Computed values

Mo_Cu in a-Cu<sub>50</sub>Ta<sub>50</sub>, mean value over the sites sampled
functional: r²SCAN
remark: not checked against measurements; a learned potential made the glass; only 1 site gave a value; sites were chosen for an easy hop of the host's atom
binding energy to a neighboring Cu vacancy (positive = attractive): -0.13 eV